Relaxed structures from a DFT study of a free-standing (001) film of 6 cation layers cut from polar orthorhombic (Pca21) HfO2; polar axis c, with 4 H2O taken up on each face per 26 Å² cell, faces named by its polarization as cut

They can include metastable forms, forms that only their symmetry keeps from distorting, and reference structures, such as a clean host or a free molecule. Many lattices were held, and may come from another functional. Learned potentials proposed many of the starting structures, and made any amorphous part.

A film (16 H, 12 Hf and 32 O atoms), relaxed in r2SCAN+rVV10:
60
Lattice="5.0147 0 0 0 5.2247 0 0 0 34.8" pbc="T T F"
H 1.681 4.801 6.978
H 3.263 4.875 6.99
O 2.493 4.336 7.247
O 4.972 0.387 7.459
H 0.041 1.346 7.522
H 4.926 0.101 8.414
H 2.308 0.07 8.822
H 2.781 3.088 8.775
O 2.128 0.368 9.732
O 2.845 2.99 9.735
H 0.961 1.558 9.88
H 4.03 4.124 9.928
O 4.691 4.851 10.045
O 0.282 2.242 10.077
Hf 3.601 1.32 10.966
Hf 1.38 3.929 10.977
O 2.298 2.37 12.098
O 2.693 4.981 12.107
O 4.823 1.04 12.593
O 0.161 3.653 12.596
Hf 1.061 2.138 13.737
Hf 3.924 4.753 13.74
O 2.481 0.894 14.679
O 2.506 3.505 14.678
O 5.013 0.742 15.132
O 4.99 3.353 15.132
Hf 3.556 2.107 16.066
Hf 1.432 4.719 16.066
O 2.791 0.488 17.177
O 2.197 3.101 17.177
O 4.706 2.032 17.762
O 0.283 4.644 17.763
Hf 3.942 0.415 18.875
Hf 1.047 3.027 18.875
O 2.483 1.778 19.807
O 2.509 4.388 19.808
O 0.001 1.632 20.261
O 4.99 4.244 20.263
Hf 1.429 0.385 21.195
Hf 3.562 2.999 21.201
O 2.678 1.479 22.353
O 2.317 4.096 22.362
O 0.207 0.185 22.822
O 4.791 2.79 22.826
Hf 3.919 1.212 23.963
Hf 1.06 3.833 23.972
O 2.153 0.317 24.886
O 2.809 2.918 24.882
H 1.05 1.471 25.242
O 0.34 2.167 25.229
H 3.902 4.094 25.217
O 4.623 4.778 25.214
H 2.369 0.173 25.818
H 2.63 2.585 25.792
H 0.106 2.689 26.774
O 2.562 1.788 27.393
O 0.03 2.958 27.731
H 4.973 3.919 27.688
H 1.796 2.209 27.822
H 3.367 2.184 27.78

A film (16 H, 12 Hf and 32 O atoms), relaxed in r2SCAN+rVV10:
60
Lattice="5.0147 0 0 0 5.2247 0 0 0 35.3" pbc="T T F"
H 2.512 2.45 7.016
O 3.331 2.588 7.501
H 3.74 1.691 7.579
H 4.112 4.455 7.607
O 4.375 0.111 7.917
H 4.64 5.201 8.864
H 2.394 0.257 9.241
H 2.948 2.917 9.249
O 2.153 0.409 10.161
O 2.881 3.026 10.216
H 0.961 1.589 10.314
H 4.042 4.163 10.454
O 0.3 2.276 10.554
O 4.706 4.891 10.551
Hf 1.4 3.955 11.428
Hf 3.618 1.365 11.451
O 2.303 2.408 12.577
O 2.701 5.019 12.559
O 4.817 1.096 13.083
O 0.18 3.707 13.064
Hf 1.068 2.187 14.214
Hf 3.929 4.795 14.208
O 2.485 0.936 15.148
O 2.511 3.55 15.151
O 0.002 0.785 15.609
O 4.992 3.399 15.604
Hf 3.56 2.148 16.538
Hf 1.435 4.762 16.539
O 2.802 0.523 17.646
O 2.19 3.134 17.644
O 4.699 2.083 18.242
O 0.295 4.695 18.243
Hf 3.942 0.457 19.35
Hf 1.051 3.069 19.349
O 2.483 1.819 20.278
O 2.511 4.431 20.278
O 0.003 1.671 20.74
O 4.99 4.283 20.74
Hf 1.424 0.421 21.674
Hf 3.57 3.033 21.674
O 2.701 1.496 22.809
O 2.292 4.109 22.808
O 0.201 0.22 23.325
O 4.793 2.832 23.325
Hf 3.907 1.267 24.453
Hf 1.086 3.88 24.452
O 2.195 0.346 25.335
O 2.799 2.959 25.335
H 1.51 1.044 25.452
H 3.484 3.656 25.452
O 0.344 2.237 25.69
O 4.649 4.85 25.69
H 0.542 2.228 26.644
H 4.452 4.841 26.644
H 2.433 2.57 27.056
H 2.56 5.182 27.056
O 1.977 2.489 27.922
O 3.014 5.102 27.923
H 2.3 1.645 28.283
H 2.691 4.257 28.284
